DFT results

compound; symmetry; method; spectral reflectance R(λ) at 450 nm [%]; spectral reflectance R(λ) at 550 nm [%]; spectral reflectance R(λ) at 633 nm [%]; spectral reflectance R(λ) at 650 nm [%]
tetragonal PaNiRh2; #123; DFT-r2SCAN; 49; 47; 47; 47